Computed values

Q: What does HSE06 give for Sn substituting for In (Sn_In) in CsPbInCl6 (space group No. 149) (25% Sn)?
A: The theoretical widest band gap in the vicinity of the Fermi level is 1.814 eV, the theoretical electronic gap between occupied and empty levels is 1.039 eV, the total magnetic moment per cell is 1 Bohr magnetons and the largest on-site spin moment is 0.311 Bohr magnetons.

Task: estimate the r²SCAN+SOC result for SiO2 (space group No. 15).
Answer: theoretical widest band gap in the vicinity of the Fermi level 6.418 eV and theoretical electronic gap between occupied and empty levels 6.418 eV
Experimentally, SiO2 (hexagonal, P3121) has a band gap of 8.9 eV (direct).

Q: What does HSE06 give for Pt substituting for Pd (Pt_Pd) (site 1 of 3) in Sr2Pd4InAs3 (space group No. 21) (1 in 12)?
A: The density of electronic states g(E) within roughly 0.4 eV on either side of the Fermi level is 0.429 states/eV per atom.

Task: estimate the HSE06 result for a neutral Cu-site vacancy (V_Cu) (site 2 of 3) in MgCu9In2 (space group No. 12) (36-atom cell, from the pure elements) (remark: doubtful: it includes the strain energy of another functional's geometry).
Answer: formation energy 0.77 eV

Task: estimate the PBEsol result for SrCaBi2O6 (space group R3).
Answer: S-wave velocity of the polycrystalline material 2.671 km/s and Debye temperature from elastic constants 357.4 K

Task: estimate the r²SCAN+D4 result for the (100) surface plane of BaZnOS (space group No. 29) (15.6 Å film).
Answer: E_vac − E_CBM 2.02 eV

Task: estimate the MACE-MPA-0 (machine-learned potential) result for Sc2InS (space group R-3m) (remark: without LO-TO splitting).
Answer: highest Γ-point phonon frequency 307 cm⁻¹

Task: estimate the PBEsol result for a neutral P self-interstitial (P_i) in tetragonal GeP (space group No. 107) (32-atom cell).
Answer: density of electronic states g(E) within roughly 0.4 eV on either side of the Fermi level 0.269 states/eV per atom

Q: What does PBEsol give for neutral Ta on the Mo site (Ta_Mo) (next to 3 C and 3 N) in Ta2Mo2CN3 (space group No. 156) (32-atom cell, from the pure elements)?
A: The formation energy is -0.74 eV.

Task: estimate the TM result for MnNi2Al3 (space group P4/mmm).
Answer: density of electronic states g(E) within roughly 0.4 eV on either side of the Fermi level 0.462 states/eV per atom, spin polarisation in the vicinity of the Fermi level -6.87 % and largest on-site spin moment 2.453 Bohr magnetons

Q: What does HSE06 give for Ge substituting for Se (Ge_Se) in PbSe2 (space group No. 140) (1 in 16) (remark: doubtful: it includes the strain energy of another functional's geometry)?
A: The substitutional energy is 1.83 eV.

Task: estimate the r2SCAN result for SrAc2S2H4 (space group No. 139).
Answer: unit cell dimension a 4.202 angstrom and c 19.55 angstrom